First-principles data

[DFT-r2SCAN] Pt3Rh3Al2 in Pmmm: cell parameter a = 3.799 Å, b = 3.842 Å, lattice parameter c = 7.778 Å, D_calc = 13.87 g/cm^3, average distance from each atom to its closest neighbor = 2.699 Å
[PET-OMat-S (machine-learned potential)] ordered Si0.125Ge0.875 in P-4m2, #115: elastic tensor component C44 = 55.53 GPa, Hill-averaged Poisson ratio = 0.195, hardness (Vickers, empirical estimate) = 6.780 GPa, isotropic aggregate V_P = 4.992 km/s, isotropic aggregate V_S = 3.073 km/s, Debye temperature derived from elastic moduli = 352.8 K
[DFT-PBEsol] Mg2ZnSnO4 in C2/m (remark: doubtful: it relaxed to a cell whose proportions differ from the given one's by over 8%): lowest Γ-point phonon frequency excluding acoustic modes (imaginary reported as negative) = -89.13 cm^-1, absorption edge at α = 10 μm⁻¹ = 1.494 eV, 589 nm reflectivity = 20.25 %, 589 nm refractive index = 2.522, imaginary refractive index (589 nm) = 0.495, 193 nm refractive index = 1.855
[r2SCAN+rVV10] Mn6SiGeC2 in I-42m, #121, +3% biaxial strain in (001), no Poisson relaxation: net spin moment = 1.54 μ_B/atom
[PET-MAD-S 1.6 (machine-learned potential)] SnCd2Se3S in Cm, #8: V/N = 29.1 Å³/atom
[DFT-r2SCAN] SnHf2GeO8 in Imm2, #44: D_calc = 8.068 g/cm^3, average distance from each atom to its closest neighbor = 1.970 Å
[TASK] SrCu2Se2 in P-3m1, #164: harmonic average of the effective mass of holes over crystal directions = 0.373 m₀
[DFT-HSE06] Ag5In3 in C2/m (remark: doubtful: the cells may differ in a second way, such as a distortion that only some of them made, so their differences needn't come from the stated change): density of states N(E) averaged over approximately E_F ± 0.2 eV = 0.247 states/eV per atom
[DFT-HSE06] MoKRbCl4Br2 in C2, #5, under uniaxial strain of +1.2% in the [001] direction: largest local spin magnetic moment μ_spin = 1.528 μB
[DFT (LDA)] In2CaSb in P4/mmm, #123: density of states N(E) averaged over approximately E_F ± 0.2 eV = 0.427 states/eV per atom
[vdW-DF2] MoCr2Ge in Ama2, -1% biaxial strain in the (010) plane: density of states N(E) averaged over approximately E_F ± 0.2 eV = 0.706 states/eV per atom
[optPBE-vdW] In4P2AsSb in P3m1: calculated energy band gap = 0.00 eV
[DFT-PBEsol] Bi2UO6 in P-3m1, #164, under biaxial strain of +2% in the (0001) plane (remark: without LO-TO splitting): top zone-centre optical mode = 639 cm^-1
[DFT-r2SCAN] GaIn6P4As3 in R3m, #160: formation energy = -0.38 eV/atom
[DFT-r2SCAN] Pd3BaO4 in Cmmm, #65: V/N = 16.2 Å³/atom
[DFT-PBEsol] Zr2BiNaO6 in C2/m, #12: orientationally averaged electronic relative permittivity ε_r,∞ = 4.229, mean long-wavelength refractive index = 2.057